[DFT (PBEsol)] Al5Si (space group P31m): density of states N(E) averaged over approximately EF ± 0.4 eV = 0.439 states/eV per atom
[DFT-LDA] AgCu4In (space group F-43m), neutral In vacancy, 24-atom cell: density of states N(E) averaged over approximately EF ± 0.4 eV = 0.337 states/eV per atom
[DFT-LDA] hexagonal ZrMoN₂ (space group #187), phosphorus atom occupying a nitrogen lattice site (next to 3 Mo and 2 Zr), 1 in 16: density of states N(E) averaged over approximately EF ± 0.4 eV = 0.459 states/eV per atom
[DFT (PBEsol)] cubic iridium dioxide (space group #205), phosphorus atom occupying an oxygen lattice site, 1 in 16: density of states N(E) averaged over approximately EF ± 0.4 eV = 0.579 states/eV per atom
[r2SCAN meta-GGA] cubic RhNiCuZn (space group #216): density of states N(E) averaged over approximately EF ± 0.4 eV = 1.203 states/eV per atom
[optPBE-vdW] YCr4Cu3O12 (space group Im-3): density of states N(E) averaged over approximately EF ± 0.4 eV = 0.462 states/eV per atom, spin polarization near the Fermi level = 59.93 %, maximum spin magnetic moment on a single atom = 1.973 μB
[r²SCAN+rVV10] cubic Mn₃Co₈Si₅ (space group #221), neutral cobalt vacancy, 32-atom cell: density of states N(E) averaged over approximately EF ± 0.4 eV = 0.312 states/eV per atom, spin polarization near the Fermi level = 53.74 %, net spin magnetization integrated over the cell = 31.08 μB, maximum spin magnetic moment on a single atom = 3.330 μB
[MS-PBEl] tetragonal MgTa₂Pd₉ (space group #123), neutral tantalum-on-palladium antisite defect (site 3 of 4), 24-atom cell: density of states N(E) averaged over approximately EF ± 0.4 eV = 0.383 states/eV per atom
[optPBE-vdW] TiSe2 (space group C2/m), Ta substituting for Ti, 1 in 12: density of states N(E) averaged over approximately EF ± 0.4 eV = 0.399 states/eV per atom
[HSE06 hybrid DFT] monoclinic SrPd (space group #11): density of states N(E) averaged over approximately EF ± 0.4 eV = 0.282 states/eV per atom
[DFT (PBEsol)] tetragonal La₈As₅P (space group #82), neutral arsenic vacancy (site 2 of 2), 28-atom cell: density of states N(E) averaged over approximately EF ± 0.4 eV = 0.890 states/eV per atom
[DFT (PBEsol)] orthorhombic BaCu₄Se₃ (space group #63), neutral selenium vacancy (3-fold site), 32-atom cell: density of states N(E) averaged over approximately EF ± 0.4 eV = 0.079 states/eV per atom
[BEEF-vdW] cubic HfZr₃Co₄Ni₄In₄ (space group #215): density of states N(E) averaged over approximately EF ± 0.4 eV = 0.759 states/eV per atom, spin polarization near the Fermi level = -13.03 %, maximum spin magnetic moment on a single atom = 0.944 μB
[DFT (PBEsol)] tetragonal Ca₂Zn₇In (space group #115): density of states N(E) averaged over approximately EF ± 0.4 eV = 0.446 states/eV per atom
[HSE06 hybrid DFT] AuCu5Sn4 (space group P1), neutral Cu interstitial, 30-atom cell: density of states N(E) averaged over approximately EF ± 0.4 eV = 0.259 states/eV per atom
[r²SCAN+rVV10] TiMo3S2Te6 (space group P3m1), Se substituting for Te (site 1 of 6), 1 in 24: density of states N(E) averaged over approximately EF ± 0.4 eV = 0.247 states/eV per atom
[r2SCAN meta-GGA] cubic YZr₃N₄ (space group #221), hafnium atom occupying a zirconium lattice site, 1 in 12: density of states N(E) averaged over approximately EF ± 0.4 eV = 0.282 states/eV per atom
[DFT (PBEsol)] hexagonal TaZn₃ (space group #194): density of states N(E) averaged over approximately EF ± 0.4 eV = 0.345 states/eV per atom
[HISS] LaRhGa (space group P4/nmm): density of states N(E) averaged over approximately EF ± 0.4 eV = 0.546 states/eV per atom
[r²SCAN+rVV10] UCrC2 (space group Pnma), Si substituting for C (6-fold site), 1 in 16: density of states N(E) averaged over approximately EF ± 0.4 eV = 0.939 states/eV per atom
[r²SCAN+rVV10] hexagonal MgCo₆SbAs₃ (space group #187), neutral magnesium-on-cobalt antisite defect (4-fold site), 33-atom cell: density of states N(E) averaged over approximately EF ± 0.4 eV = 0.501 states/eV per atom, spin polarization near the Fermi level = -4.15 %, net spin magnetization integrated over the cell = 13.72 μB, maximum spin magnetic moment on a single atom = 1.325 μB
[DFT (PBEsol)] Sr2IrZn7 (space group P-4m2), neutral Sr vacancy, 30-atom cell: density of states N(E) averaged over approximately EF ± 0.4 eV = 0.490 states/eV per atom
[DFT (PBEsol)] tetragonal TaFe₄Al₃ (space group #123): density of states N(E) averaged over approximately EF ± 0.4 eV = 0.788 states/eV per atom, spin polarization near the Fermi level = -45.59 %, maximum spin magnetic moment on a single atom = 0.750 μB
[AM05] Hf3Pt2Ag3 (space group P-62m): density of states N(E) averaged over approximately EF ± 0.4 eV = 0.542 states/eV per atom